Computed values

Stillinger-Weber (force field) predicts that Cd4Hg2SeTe5 (P3m1, No. 156) (+2.4% biaxial strain in the (0001) plane) has an energy relative to the unstrained cell of 9.176 meV/atom and a mean in-plane stress, positive in tension of 1.825 GPa.